Simulation summary

Task: estimate the r2SCAN+rVV10 result for an m-HfO2 (-111) slab in vacuum (P21/c, 5 cation layers) (with 6 H2O taken up on each face per 44 Å² cell) (remark: not checked against measurements; some molecules are loosely bound and turn easily; sensitive to the arrangement of H).
Answer: absolute difference in E_vac between the top and bottom surfaces 0.01 eV and ionization energy shift with respect to the bare film (referenced to the bulk band edge, average of both faces) -1.55 eV

Q: What does HSE06 on r2SCAN+rVV10 geometries give for an m-ZrO2 (001) slab in vacuum (P21/c, 6 cation layers) (with 2 × (O replaced by NH) on each face per 27 Å² cell) (remark: not checked against measurements; sensitive to the arrangement of H)?
A: The absolute difference in E_vac between the top and bottom surfaces is 0.00 eV and the ionization energy shift with respect to the bare film (referenced to the bulk band edge, average of both faces) is -1.80 eV.

Q: What does r2SCAN on r2SCAN+rVV10 geometries give for an m-Hf0.5Zr0.5O2 (001) slab in vacuum (P21/c, 2 cation layers) (Hf and Zr in alternate planes, with 2 H2O taken up on each face per 27 Å² cell) (remark: not checked against measurements; sensitive to the arrangement of H)?
A: The absolute difference in E_vac between the top and bottom surfaces is 0.24 eV.

Task: estimate the r2SCAN on r2SCAN+rVV10 geometries result for an unsupported w-AlN(10-10) film (P6_3mc, 6 cation layers) (2×1 cell, with 1 NH3 taken up on each face per 31 Å² cell) (remark: not checked against measurements; sensitive to the arrangement of H).
Answer: absolute difference in E_vac between the top and bottom surfaces 0.00 eV

Q: What does PBEsol on r2SCAN+rVV10 geometries give for a substrate-free film of 8 cation planes cut parallel to (100) from a halite-type MgO crystal (Fm-3m) (2×2 cell, with 1 H2O taken up on each face per 35 Å² cell) (remark: not checked against measurements; sensitive to the arrangement of H)?
A: The absolute difference in E_vac between the top and bottom surfaces is 0.00 eV.

Task: estimate the PBEsol on r2SCAN+rVV10 geometries result for an isolated TiO2(101) slab of 4 cation layers cleaved from bulk anatase (I41/amd) (2×1 cell, with 2 NH3 taken up on each face per 39 Å² cell) (remark: not checked against measurements; sensitive to the arrangement of H).
Answer: absolute difference in E_vac between the top and bottom surfaces 0.01 eV